Compound & Space group & Case & Functional & Remark & Relative energy E_rel vs. the P63/mmc (form 1) polymorph [meV per atom] \\
\hline
delta′-niobium nitride & P63/mmc & initialized in form 2 of P63/mmc & r²SCAN & doubtful: it includes the strain energy of another functional's geometry & -221.6 \\